LAK ΔSCF on r2SCAN geometries gives an In atom (neighbours O at 2.09, 2.10, 2.18, 2.27, 2.33 and 2.40 Å; nearest metal Zn at 3.08 Å) in In-Ga-Zn oxide (amorphous, 5:1:3 metal atomic ratio) (defect-free, quenched sample 4) (remark: not checked against measurements; a learned potential made the glass) an In 3d core-level binding energy shift relative to the In average in the defect-free film of -0.23 eV.
r2SCAN meta-GGA gives Pb substituting for Al at the Σ5 (210)[001] symmetric tilt grain boundary in fcc Al (one Pb atom per 0.18 nm² of boundary, pulled along its normal at 0 K with the lateral lattice held, 32-site bicrystal 4.0 Å across at its narrowest with boundaries 15 Å apart, strain counted from the clean bicrystal's length, tension positive) a normal component of stress at 0% extension of -6.6 GPa, a normal component of stress at 3% extension of -2.6 GPa, a normal component of stress at 6% extension of 0.6 GPa, a normal component of stress at 9% extension of 2.7 GPa, a normal component of stress at 12% extension of 3.4 GPa and a normal component of stress at 15% extension of 4.5 GPa.
HISS predicts that Tc on Hf's site in monoclinic HfO2 in P21/c (net spin 2 μB at charge +1 and 3 μB at charge 0) (remark: such barriers missed their lab check, and real ones can be far lower) has a Marcus barrier for conduction-band electron capture by the +1 charge state of 1.31 eV.
BEEF-vdW on rev-vdW-DF2 geometries gives an ordered monolayer of the sulfonic acid C8H18O3S (R-SO3H → RSO3* + ½ H2, R = octyl) on bare Co(0001) surface (3.17 molecules per nm², 1 per cell) (remark: not checked against measurements; uncertain by about 0.2 μB) a Δμ_spin of the ferromagnetic slab (coated − uncoated) of 0.1 μB per molecule.
r2SCAN+rVV10 gives the reaction Hf* + 4 F* + 2 NH3(g) → Hf vacancy + HfF4(NH3)2(g) at a top Hf atom (originally bonded to 6 F) on HfF4(100) (1.52 nm² cell) (remark: not checked against measurements) an energy of the overall reaction per atom removed of 1.60 eV.
HSE06 hybrid DFT gives Janus 2H MoSSe monolayer (no substrate) with substitutional N_Se (remark: not checked against measurements) an E^f[D^0] with N2 gas and solid Se as reservoirs of 1.75 eV.
RPBE-D3//r2SCAN+rVV10 gives SiH2Cl2 on hydroxylated bixbyite In2O3(111) with 3.4 bridging OH per nm² (coverage 0.56 per nm², reacted: split into SiHCl2 (on O) and H (on O), 1 Si-H bond opened) (remark: not checked against measurements; electrons probably enter the slab's conduction band, so it's sensitive to the cell and method; other products may be lower) a ΔE_ads, reactive, from the gas phase (exothermic < 0) of -1.60 eV.
a collision-limit estimate on CCSD(T)//PBE0-D3(BJ) gives the gas-phase reaction BI → B + I (remark: not checked against measurements) an upper bound on log10(k∞/s⁻¹) at 200 °C of -20.7, an upper bound on log10(k∞/s⁻¹) at 300 °C of -14.4 and an upper bound on log10(k∞/s⁻¹) at 400 °C of -10.0.